| formula | symmetry | method | spectral width of the indefinite-permittivity range [eV] | mean imaginary part of the interband dielectric function from 800 to 2500 nm |
|---|---|---|---|---|
| Zn2Al2Sn | I4/mmm | r2SCAN meta-GGA | 0.00 | 65 |
| HfZr3 | P63/mmc | r2SCAN meta-GGA | 0.00 | 41 |
| MnFeB | Cmcm | r2SCAN meta-GGA | 0.00 | 40 |
| Mg3Ag2Ga4 | C2/m | r2SCAN meta-GGA | 0.00 | 52 |
| CaYPd4Sn2 | P-6m2 | r2SCAN meta-GGA | 0.00 | 15 |
| CaMg6In4 | P-6m2 | r2SCAN meta-GGA | 0.00 | 50 |
| Ca2Pd3AuSn4 | P-4m2 | r2SCAN meta-GGA | 0.00 | 32 |
| LaNi4Al | Cmmm | r2SCAN meta-GGA | 0.00 | 50 |